formula & space group & theory & result \\
\hline
cubic Ti$_2$Pt$_6$B & Fm$\bar{3}$m & DFT (r2SCAN) & electronic DOS in a window of about ±0.2 eV centered on the Fermi energy 1.051 states/eV per atom; spin polarization near the Fermi level 82.39 %; maximum atom-resolved spin moment 0.980 μB \\
rhombohedral VB$_3$ & R$\bar{3}$m & DFT-PBEsol & electronic DOS in a window of about ±0.2 eV centered on the Fermi energy 0.164 states/eV per atom \\